Calculated properties

formula; method; remark; result
a-Te0.43Ge0.26Se0.24Ag0.07; r²SCAN+rVV10; "a learned potential made the glass; this method failed its lab check; its conductivities tend to be low"; "thermal conductivity at 100 K from Allen-Feldman theory 0.137 W/mK; thermal conductivity at 150 K from Allen-Feldman theory 0.143 W/mK; thermal conductivity at 200 K from Allen-Feldman theory 0.145 W/mK; thermal conductivity at 250 K from Allen-Feldman theory 0.146 W/mK; thermal conductivity at 400 K from Allen-Feldman theory 0.147 W/mK; thermal conductivity at 500 K from Allen-Feldman theory 0.147 W/mK"
a-La0.64Hf0.3Zr0.06Ox; r²SCAN+rVV10; "a learned potential made the glass; this method failed its lab check; its conductivities tend to be low"; "thermal conductivity at 100 K from Allen-Feldman theory 0.427 W/mK; thermal conductivity at 150 K from Allen-Feldman theory 0.564 W/mK; thermal conductivity at 200 K from Allen-Feldman theory 0.658 W/mK; thermal conductivity at 250 K from Allen-Feldman theory 0.720 W/mK; thermal conductivity at 400 K from Allen-Feldman theory 0.811 W/mK; thermal conductivity at 500 K from Allen-Feldman theory 0.837 W/mK"
amorphous silicon zirconium aluminum oxynitride (Si0.56Zr0.24Al0.2O1.629N0.181); r²SCAN+rVV10; "a learned potential made the glass; this method failed its lab check; its conductivities tend to be low"; thermal conductivity at 600 K from Allen-Feldman theory 1.03 W/mK
a-Nb0.5Zr0.5Ox; r²SCAN+rVV10; "a learned potential made the glass; this method failed its lab check; its conductivities tend to be low"; "thermal conductivity at 100 K from Allen-Feldman theory 0.432 W/mK; thermal conductivity at 150 K from Allen-Feldman theory 0.606 W/mK; thermal conductivity at 200 K from Allen-Feldman theory 0.731 W/mK; thermal conductivity at 250 K from Allen-Feldman theory 0.821 W/mK; thermal conductivity at 400 K from Allen-Feldman theory 0.968 W/mK; thermal conductivity at 500 K from Allen-Feldman theory 1.01 W/mK"
a-Hf0.6Ba0.35Sc0.05Ox; r²SCAN+rVV10; "a learned potential made the glass; this method failed its lab check; its conductivities tend to be low"; thermal conductivity at 600 K from Allen-Feldman theory 0.687 W/mK
amorphous silicon-carbon (45 at.% Si and 55 at.% C, density 2.660 g/cm³); r²SCAN+rVV10; "a learned potential made the glass; the glass is under strong stress; this method failed its lab check; its conductivities tend to be low"; "thermal conductivity at 100 K from Allen-Feldman theory 0.580 W/mK; thermal conductivity at 150 K from Allen-Feldman theory 0.908 W/mK; thermal conductivity at 200 K from Allen-Feldman theory 1.13 W/mK; thermal conductivity at 250 K from Allen-Feldman theory 1.29 W/mK; thermal conductivity at 400 K from Allen-Feldman theory 1.52 W/mK; thermal conductivity at 500 K from Allen-Feldman theory 1.59 W/mK"
a-Te0.51As0.26Si0.23; r²SCAN+rVV10; "a learned potential made the glass; this method failed its lab check; its conductivities tend to be low"; "thermal conductivity at 100 K from Allen-Feldman theory 0.109 W/mK; thermal conductivity at 150 K from Allen-Feldman theory 0.114 W/mK; thermal conductivity at 200 K from Allen-Feldman theory 0.117 W/mK; thermal conductivity at 250 K from Allen-Feldman theory 0.118 W/mK; thermal conductivity at 400 K from Allen-Feldman theory 0.120 W/mK; thermal conductivity at 500 K from Allen-Feldman theory 0.120 W/mK"
a-As0.46Se0.33Ge0.21; r²SCAN+rVV10; "a learned potential made the glass; this method failed its lab check; its conductivities tend to be low"; thermal conductivity at 600 K from Allen-Feldman theory 0.159 W/mK
amorphous tin indium zinc oxide (In/(Sn+In+Zn) = 0.16, Zn/(Sn+In+Zn) = 0.09); r²SCAN+rVV10; "a learned potential made the glass; this method failed its lab check; its conductivities tend to be low"; "thermal conductivity at 100 K from Allen-Feldman theory 0.440 W/mK; thermal conductivity at 150 K from Allen-Feldman theory 0.590 W/mK; thermal conductivity at 200 K from Allen-Feldman theory 0.694 W/mK; thermal conductivity at 250 K from Allen-Feldman theory 0.767 W/mK; thermal conductivity at 400 K from Allen-Feldman theory 0.881 W/mK; thermal conductivity at 500 K from Allen-Feldman theory 0.916 W/mK"
a-Si0.56Ca0.44Ox; r²SCAN+rVV10; "a learned potential made the glass; this method failed its lab check; its conductivities tend to be low"; thermal conductivity at 600 K from Allen-Feldman theory 0.896 W/mK
amorphous silicon-carbon-nitrogen (36 at.% Si, 40 at.% C and 24 at.% N, density 2.122 g/cm³); r²SCAN+rVV10; "a learned potential made the glass; this method failed its lab check; its conductivities tend to be low"; thermal conductivity at 600 K from Allen-Feldman theory 1.09 W/mK
amorphous Ta75Ti15Ba10 oxide; r²SCAN+rVV10; "a learned potential made the glass; this method failed its lab check; its conductivities tend to be low"; thermal conductivity at 600 K from Allen-Feldman theory 0.790 W/mK
a-S0.5Si0.33Ge0.17; r²SCAN+rVV10; "a learned potential made the glass; this method failed its lab check; its conductivities tend to be low"; "thermal conductivity at 100 K from Allen-Feldman theory 0.188 W/mK; thermal conductivity at 150 K from Allen-Feldman theory 0.217 W/mK; thermal conductivity at 200 K from Allen-Feldman theory 0.233 W/mK; thermal conductivity at 250 K from Allen-Feldman theory 0.243 W/mK; thermal conductivity at 400 K from Allen-Feldman theory 0.257 W/mK; thermal conductivity at 500 K from Allen-Feldman theory 0.260 W/mK"
a-Si0.94Zn0.06Ox; r²SCAN+rVV10; "a learned potential made the glass; the cells have voids; this method failed its lab check; its conductivities tend to be low"; "thermal conductivity at 100 K from Allen-Feldman theory 0.442 W/mK; thermal conductivity at 150 K from Allen-Feldman theory 0.613 W/mK; thermal conductivity at 200 K from Allen-Feldman theory 0.734 W/mK; thermal conductivity at 250 K from Allen-Feldman theory 0.822 W/mK; thermal conductivity at 400 K from Allen-Feldman theory 0.982 W/mK; thermal conductivity at 500 K from Allen-Feldman theory 1.04 W/mK"
a-Te0.5Ga0.3Ge0.14As0.06; r²SCAN+rVV10; "a learned potential made the glass; this method failed its lab check; its conductivities tend to be low"; thermal conductivity at 600 K from Allen-Feldman theory 0.167 W/mK
a-S0.69As0.24Sb0.07; r²SCAN+rVV10; "a learned potential made the glass; this method failed its lab check; its conductivities tend to be low"; "thermal conductivity at 100 K from Allen-Feldman theory 0.147 W/mK; thermal conductivity at 150 K from Allen-Feldman theory 0.160 W/mK; thermal conductivity at 200 K from Allen-Feldman theory 0.166 W/mK; thermal conductivity at 250 K from Allen-Feldman theory 0.170 W/mK; thermal conductivity at 400 K from Allen-Feldman theory 0.174 W/mK; thermal conductivity at 500 K from Allen-Feldman theory 0.175 W/mK"
amorphous aluminum hafnium oxynitride (Al0.79Hf0.21O0.705N0.6); r²SCAN+rVV10; "a learned potential made the glass; this method failed its lab check; its conductivities tend to be low"; thermal conductivity at 600 K from Allen-Feldman theory 1.31 W/mK
amorphous Al54B46 oxide; r²SCAN+rVV10; "a learned potential made the glass; this method failed its lab check; its conductivities tend to be low"; thermal conductivity at 600 K from Allen-Feldman theory 1.21 W/mK
a-Te0.69Sb0.26Ge0.05; r²SCAN+rVV10; "a learned potential made the glass; this method failed its lab check; its conductivities tend to be low"; "thermal conductivity at 100 K from Allen-Feldman theory 0.152 W/mK; thermal conductivity at 150 K from Allen-Feldman theory 0.158 W/mK; thermal conductivity at 200 K from Allen-Feldman theory 0.161 W/mK; thermal conductivity at 250 K from Allen-Feldman theory 0.162 W/mK; thermal conductivity at 400 K from Allen-Feldman theory 0.163 W/mK; thermal conductivity at 500 K from Allen-Feldman theory 0.163 W/mK"
a-Ti0.83Pb0.17Ox; r²SCAN+rVV10; "a learned potential made the glass; this method failed its lab check; its conductivities tend to be low"; "thermal conductivity at 100 K from Allen-Feldman theory 0.433 W/mK; thermal conductivity at 150 K from Allen-Feldman theory 0.638 W/mK; thermal conductivity at 200 K from Allen-Feldman theory 0.786 W/mK; thermal conductivity at 250 K from Allen-Feldman theory 0.891 W/mK; thermal conductivity at 400 K from Allen-Feldman theory 1.06 W/mK; thermal conductivity at 500 K from Allen-Feldman theory 1.11 W/mK"
amorphous Si58Al42 oxynitride with 47% N; r²SCAN+rVV10; "a learned potential made the glass; this method failed its lab check; its conductivities tend to be low"; thermal conductivity at 600 K from Allen-Feldman theory 1.65 W/mK
amorphous hafnium titanium oxide (Ti/(Hf+Ti) = 0.14); r²SCAN+rVV10; "a learned potential made the glass; this method failed its lab check; its conductivities tend to be low"; thermal conductivity at 600 K from Allen-Feldman theory 1.04 W/mK
amorphous Sb48Te52; r²SCAN+rVV10; "a learned potential made the glass; this method failed its lab check; its conductivities tend to be low"; "thermal conductivity at 100 K from Allen-Feldman theory 0.152 W/mK; thermal conductivity at 150 K from Allen-Feldman theory 0.158 W/mK; thermal conductivity at 200 K from Allen-Feldman theory 0.161 W/mK; thermal conductivity at 250 K from Allen-Feldman theory 0.162 W/mK; thermal conductivity at 400 K from Allen-Feldman theory 0.163 W/mK; thermal conductivity at 500 K from Allen-Feldman theory 0.163 W/mK"
amorphous Si92Ca8 oxynitride with 76% N; r²SCAN+rVV10; "a learned potential made the glass; this method failed its lab check; its conductivities tend to be low"; thermal conductivity at 600 K from Allen-Feldman theory 1.54 W/mK